Simulation summary

CoMnO(AsO4) (C2/c) | r2SCAN+U | mass per unit volume: 4.76 g/cc | energy relative to competing phases: 11 meV per atom
BaNd2ZnS5 (I4/mcm) | r2SCAN | mass per unit volume: 5.10 g/cc | energy relative to competing phases: 14 meV per atom
W$_2$IrB$_2$ (No. 71) | r2SCAN | mass per unit volume: 17.09 g/cc | energy relative to competing phases: 56 meV per atom | cohesive energy: 7.41 eV per atom | density of states at the Fermi energy: 0.36 per eV per atom
NbS$_2$ (No. 187) | r2SCAN+rVV10 | mass per unit volume: 4.06 g/cc | energy relative to competing phases: 28 meV per atom | cohesive energy: 5.51 eV per atom | density of states at the Fermi energy: 0.47 per eV per atom; vs expt.: NbS2 (phase not stated): density = 4.4 g/cm³, cohesive energy = 5.68 eV per atom
HgZn(SeCN)$_4$ (No. 82) | r2SCAN | mass per unit volume: 3.66 g/cc | energy relative to competing phases: 345 meV per atom | cohesive energy: 4.22 eV per atom
LaCo$_2$As$_2$ (No. 139) | r2SCAN | mass per unit volume: 7.82 g/cc | cohesive energy: 4.58 eV per atom | density of states at the Fermi energy: 0.521 per eV per atom
K2Cu3RhO6 (R-3m) | r2SCAN | mass per unit volume: 4.16 g/cc | energy relative to competing phases: 19 meV per atom | cohesive energy: 4.04 eV per atom | density of states at the Fermi energy: 0.54 per eV per atom
SnBi$_2$ (No. 166) | r2SCAN | mass per unit volume: 7.66 g/cc | energy relative to competing phases: 57 meV per atom | cohesive energy: 2.55 eV per atom | density of states at the Fermi energy: 0.10 per eV per atom